HSE run on InGaZnO4 (P2/m), Al on Ga's site next to interstitial O, Ga and Zn ordered in rows, charge +1, spin 1/2, about Cs symmetry, nucleus: In with 6 O at 2.09 to 2.27 Å, 3.01 Å from the atom with the most spin, mean of 2 alike (remark: the isotropic part lacks core polarization) finished: isotropic ¹¹⁵In hyperfine coupling a = -70.2 MHz, axial ¹¹⁵In hyperfine coupling b (A∥ = a + 2b) = 6.24 MHz
HSE run on bixbyite indium oxide (Ia-3, no. 206), manganese on the indium site (Mn_In), charge +1, spin 3/2, on the In site with 6 O at a mean 2.18 Å, about S6 symmetry, nucleus: In with 6 O at 2.12 to 2.28 Å, 3.31 Å from the atom with the most spin, mean of 6 alike (remark: the isotropic part lacks core polarization) finished: isotropic ¹¹⁵In hyperfine coupling a = 31.8 MHz, axial ¹¹⁵In hyperfine coupling b (A∥ = a + 2b) = 1.51 MHz